Computed values

We ran r2SCAN on TaHf₃SiGe (space group Aem2) and found that its density ρ is 12.50 g/cm³, its ⟨dNN⟩ is 2.697 angstrom, its lattice constant a is 9.045 angstrom, its b is 5.213 angstrom and its lattice constant c is 9.210 angstrom.

We ran LDA on demicheleite-(Br) (bismuth sulfobromide) and found that its effective mass of electrons is 0.35 mₑ.

We ran PBEsol on KBrCl6 (space group C2/m) (+3% shear strain between [100] and [010]) (remark: doubtful: it relaxed to a cell whose proportions differ from the given one's by over 8%) and found that its E_strain is 0.274 meV/atom and its τ_shear is 0.101 GPa.

When CaO2 (space group C2/c) is calculated with mBJ, the calculated lowest direct bandgap is 5.421 eV.

We ran LDA on NaBiS₂ (sodium bismuth sulfide) (space group P4/mmm) and found that its relative energy E_rel (reference: R-3m structure) is 85.80 meV/atom.

When CaGe₂S₃ (space group I4/mmm) (on the lattice of CaSn2S3) is calculated with TASK, the hole effective mass (harmonic mean over directions) is 0.196 mₑ.

When TiCu₂SeTe₂ (space group Cmc2₁) is calculated with SevenNet-0 (machine-learned potential), the Hill-averaged shear modulus GH is 16.43 GPa, the Hill-averaged Young's modulus is 44.23 GPa, the Poisson's ratio (Voigt–Reuss–Hill average) is 0.346, the longitudinal wave velocity of the polycrystalline aggregate is 3.316 km/s, the isotropic aggregate VS is 1.607 km/s and the θD^el is 191.4 K.

When TiHf₂Se₄Te₂ (space group C2/m) is calculated with LDA (remark: doubtful: it includes the strain energy of another functional's geometry), the formation energy per atom is -1.06 eV per atom.

We ran r2SCAN on AlIn₆Sb₃As₄ (space group R3m) and found that its calculated VBM–CBM gap is 0.00 eV.

When C₂N₂Se₄ (space group P2₁/c) is calculated with HSE06+D3(BJ), the calculated lowest direct bandgap is 2.846 eV and the hole effective mass (harmonic mean over directions) is 1.372 mₑ.

We ran PET-MAD-S 1.6 (machine-learned potential) on Be₃Cd₄S₆Se (space group R3m) and found that its elastic stiffness coefficient c44 is 18.27 GPa, its Poisson's ratio (Voigt–Reuss–Hill average) is 0.344, its longitudinal wave velocity of the polycrystalline aggregate is 4.765 km/s, its isotropic aggregate VS is 2.321 km/s and its θD^el is 282.1 K.

We ran r2SCAN+D3(BJ) on Hg₅Cd₃O₈ (space group P1) (at 4 GPa) and found that its longest center-to-vertex distance in the Cd coordination polyhedron is 2.417 angstrom and its ΔV/V0 is -4.084 %.